First-principles data

Calculations on the (100) surface of BaMgAsF (P4/nmm) (6.5 Å film) with DFT-PBEsol yield an ionization potential of 3.66 eV. With HISS, we obtain for Br1 F3 Rb1 Sb1(010) surface (P1̄) (13.6 Å film) an ionization potential of 6.93 eV. With DFT-r2SCAN, we obtain for the (11-20) surface of InSnBr3 (R3c) (11.9 Å film) (remark: doubtful: the cells may differ in a second way, such as a distortion that only some of them made, so their differences needn't come from the stated change) an ionization potential of 6.01 eV. Calculations on ordered CdS₀.₈Te₀.₂(100) surface (I4̄m2) (4.2 Å film) with r2SCAN+rVV10 yield an ionization potential of 5.50 eV. Calculations on the (001) surface of BaTeO4 (P21/c) (6.8 Å film) with sX-LDA yield an ionization potential of 6.73 eV. With DFT-HSE06, we obtain for Pb3 S1 Se3 Sn1(010) surface (Cm) (8.5 Å film) an ionization potential of 4.88 eV. With HISS, we obtain for a film, in (110) orientation, of Ba1 Pd1 Te1 (about 11 Å thick (on the ordered crystal's own axes)) an ionization potential of 3.86 eV. Calculations on Cl5 Fr2 O1 Ta1(100) surface (I4mm) (10.6 Å film) with HISS yield an ionization potential of 8.13 eV. Calculations on a nanosheet of I6 Li2 Te1 with DFT-r2SCAN yield an ionization potential of 6.61 eV. With TASK, we obtain for a nanosheet of S1 Sb2 Se2 (R3m) (3 layers) (remark: doubtful) an ionization potential of 5.82 eV. Calculations on Al4 As3 In1 P2(100) surface (Imm2) (4.0 Å film) with PBEsol+D3(BJ) yield an ionization potential of 5.16 eV. Calculations on Cs1 Li1 Pb1 Se2(100) surface (C2/m) (7.6 Å film) with DFT (LDA) yield an ionization potential of 4.28 eV. With r2SCAN+D3(BJ)-ATM, we obtain for a nanosheet of I4 In1 Li1 O12 an ionization potential of 7.26 eV. With DFT (LDA), we obtain for a nanosheet of As2 O3 an ionization potential of 6.22 eV. With HISS, we obtain for Be2 Mg1 N2(101̄1) surface (P3̄m1) (11.4 Å film) an ionization potential of 5.00 eV. Calculations on Mg2 O4 Zr1(010) surface (C2/m) (5.0 Å film) with DFT-r2SCAN yield an ionization potential of 3.94 eV.